bare W(110) slab, tetraisopropoxohafnium adsorbed on a full inhibitor layer of bis(dimethylamino)dimethylsilane (bound by SiMe2(NMe2)2 → SiC4H12N* + C2H6N*; 1.3 per nm²), less one molecule per cell,, 1.48 nm² supercell
functional: optB88-vdW//r2SCAN+rVV10
remark: not checked against measurements
E_ads of the molecule (negative = bound): -2.77 eV

a-SiO2 with an OH site density of 4.1 sites/nm², MoOCl4 adsorbed on a full inhibitor layer of acetic acid (bound by AcOH + OH* → C2H3O2* + H2O; 3.4 per nm²), 1.45 nm² supercell
functional: optB88-vdW//r2SCAN+rVV10
remark: not checked against measurements; one patch of a glass that a learned potential made; the slab has a lower form
E_ads of the molecule (negative = bound): -1.11 eV

bare Mo(110) slab, HfCl4 adsorbed on a full inhibitor layer of ethanol (bound by EtOH → C2H5O* + ½ H2; 5.9 per nm²), 1.54 nm² supercell
functional: r2SCAN+rVV10
remark: not checked against measurements
E_ads of the molecule (negative = bound): -0.41 eV

amorphous HfO2 with 6.7 OH per nm², HfCl4 adsorbed on a full inhibitor layer of aniline (bound by aniline + OH* → C6H6N* + H2O; 4.2 per nm²), 1.19 nm² cell
functional: rev-vdW-DF2//r2SCAN+rVV10
remark: not checked against measurements; one patch of a glass that a learned potential made
E_ads of the molecule (negative = bound): -0.44 eV

a-Al2O3 with an OH site density of 7.2 sites/nm², 3-hexyne adsorbed, 1.11 nm² supercell
functional: ωB97M-V//r2SCAN+rVV10
remark: not checked against measurements; includes a surface proton's move; one patch of a glass that a learned potential made; the slab has a lower form
E_ads of the molecule (negative = bound): -0.85 eV

pristine (100) surface of TiN, MoO2Cl2 adsorbed on a full inhibitor layer of 3-hexyne (bound by hexyne → C6H9* + ½ H2; 2.8 per nm²), 1.78 nm² supercell
functional: r2SCAN+rVV10
remark: not checked against measurements; its electronic state is in doubt
E_ads of the molecule (negative = bound): -3.56 eV

NH2/NH-terminated amorphous Si3N4 (4.3 NH2/nm², 4.3 NH/nm²), bis(ethylcyclopentadienyl)ruthenium adsorbed on a full inhibitor layer of trichloro(propyl)silane (bound by Si(nPr)Cl3 + H* → SiC3H7Cl2* + HCl; 2.6 per nm²), 1.16 nm² supercell
functional: rev-vdW-DF2//r2SCAN+rVV10
remark: not checked against measurements; one patch of a glass that a learned potential made; the slab has a lower form
E_ads of the molecule (negative = bound): -0.81 eV

bare Ru(0001), bis(ethylcyclopentadienyl)ruthenium adsorbed on a full inhibitor layer of methanethiol (bound by MeSH → CH3S* + ½ H2; 6.3 per nm²), 1.57 nm² cell
functional: rev-vdW-DF2//r2SCAN+rVV10
remark: not checked against measurements
E_ads of the molecule (negative = bound): -0.48 eV

H-capped silicon (100)-(2×1) surface, one H on each atom of the dimers, MoCl5 adsorbed, 1.18 nm² supercell
functional: optB88-vdW//r2SCAN+rVV10
remark: not checked against measurements
E_ads of the molecule (negative = bound): -0.89 eV

native-oxide model for ruthenium consisting of a disordered RuO2 layer on Ru(0001) with 3.8 OH per square nanometre, bis(ethylcyclopentadienyl)ruthenium adsorbed on a full inhibitor layer of (dimethylamino)trimethylsilane (bound by SiMe3(NMe2) + H* → SiC3H9* + C2H7N; 2.5 per nm²), less one molecule per cell,, 1.57 nm² supercell
functional: optB88-vdW//r2SCAN+rVV10
remark: not checked against measurements; its electronic state is in doubt; one patch of a glass that a learned potential made
E_ads of the molecule (negative = bound): -1.09 eV

bare TiSi2(001) in the C54 phase, trichloro(cyclopentadienyl)hafnium adsorbed, 1.57 nm² supercell
functional: rev-vdW-DF2//r2SCAN+rVV10
remark: not checked against measurements; includes a rearrangement of the surface; the slab has a lower form
E_ads of the molecule (negative = bound): -2.72 eV

amorphous Ta2O5 with 4.7 OH per nm², tricarbonyl(trimethylenemethane)ruthenium adsorbed on a full inhibitor layer of acetic acid (bound by AcOH + OH* → C2H3O2* + H2O; 3.9 per nm²), less one molecule per cell,, 1.27 nm² cell
functional: rev-vdW-DF2//r2SCAN+rVV10
remark: not checked against measurements; one patch of a glass that a learned potential made; the slab has a lower form
E_ads of the molecule (negative = bound): -1.00 eV

bare Cu(111) slab, H2 adsorbed on a full inhibitor layer of 3-hexyne (bound by hexyne → C6H9* + ½ H2; 2.7 per nm²), 1.48 nm² supercell
functional: r2SCAN+rVV10
remark: this method missed its lab check on layers' densities and losses
E_ads of the molecule (negative = bound): -0.06 eV

bare Co(0001) slab, bis(ethylcyclopentadienyl)ruthenium adsorbed on a full inhibitor layer of butanethiol (bound by BuSH → C4H9S* + ½ H2; 6.1 per nm²), 1.47 nm² supercell
functional: rev-vdW-DF2//r2SCAN+rVV10
remark: not checked against measurements
E_ads of the molecule (negative = bound): -0.45 eV

AlN(0001), with NH2 on three in four of the top Al atoms and NH3 on the rest, tetrakis(tert-butoxo)hafnium adsorbed, 1.00 nm² cell
functional: ωB97M-V//r2SCAN+rVV10
remark: not checked against measurements; crowded by its periodic images; the polar slab has an unscreened field
E_ads of the molecule (negative = bound): -1.26 eV